Compound, Space group, Functional, ΔHf [eV atom⁻¹]
RbHgTlCl6, P312, BLYP, -1.09
NiTaTiSi3, No. 38, MACE-MPA-0 (machine-learned potential), -0.44